Simulation summary

VHfTaS₆ (P3m1), -2% [11̄00] uniaxial strain
functional: PBE+D3(BJ)
unit-cell edge length c: 16.99 Å
density: 5.995 g/cm3
average nearest-neighbor distance: 2.439 Å
shortest V–X distance (X in the first shell): 2.364 Å
longest center-to-vertex distance in the V coordination polyhedron: 2.389 Å
mean transverse strain ε_trans: 0.359 %

Mo2Ni3P (P63/mmc), -0.75% biaxial strain in the (10-10) plane
functional: PBEsol
unit-cell edge length c: 7.260 Å
density: 9.556 g/cm3
average nearest-neighbor distance: 2.396 Å
shortest P–X distance (X in the first shell): 2.270 Å
longest center-to-vertex distance in the P coordination polyhedron: 2.278 Å
εzz (z normal to the (101̄0) plane): 0.699 %
measured: unstrained Mo2Ni3P (MgZn2 type, P63/mmc): a = 4.688, c = 7.601 Å (X-ray diffraction), density = 9.15 g/cm³ (X-ray density, X-ray diffraction)

Sr₂TiSnO₆ (I4/m), -3% biaxial strain parallel to (100)
functional: PBEsol
unit-cell edge length c: 7.789 Å
density: 6.030 g/cm3
average nearest-neighbor distance: 2.056 Å
shortest Sn–X distance (X in the first shell): 1.997 Å
longest center-to-vertex distance in the Sn coordination polyhedron: 2.047 Å
εzz (z normal to the (100) plane): 2.335 %

LuGaO₃ (C2/m)
functional: PBE
remark: doubtful
unit-cell edge length c: 6.908 Å

Mo₂Sn₂S₇Se (P3m1)
functional: PBE+D3(BJ)
remark: doubtful
unit-cell edge length c: 24.07 Å

Tl2Ba2CuO6 (I4/mmm), +3% biaxial strain in the (100) plane
functional: PBE
unit-cell edge length c: 24.52 Å
density: 7.423 g/cm3
average nearest-neighbor distance: 2.145 Å
shortest O–X distance (X in the first shell): 1.913 Å
longest center-to-vertex distance in the O coordination polyhedron: 2.074 Å
εzz (z normal to the (100) plane): -1.983 %
measured: unstrained Tl2Ba2CuO6 (I4/mmm): density = 8.06 g/cm³; unstrained Tl2Ba2CuO6 (tetragonal Tl-2201, I4/mmm): a = 3.866, c = 23.239 Å (single crystal, 298 K, single-crystal x-ray diffraction)

LaYAl2O6 (R32), -1% biaxial strain in the (10-10) plane
functional: PBEsol
unit-cell edge length c: 12.72 Å
density: 6.085 g/cm3
average nearest-neighbor distance: 1.974 Å
εzz (z normal to the (101̄0) plane): 0.566 %

MnCo (R3̄m), +2% [112̄0] uniaxial strain
functional: PBE
unit-cell edge length c: 12.09 Å
density: 8.878 g/cm3
average nearest-neighbor distance: 2.455 Å
shortest Co–X distance (X in the first shell): 2.455 Å
longest center-to-vertex distance in the Co coordination polyhedron: 2.501 Å
mean transverse strain ε_trans: -0.363 %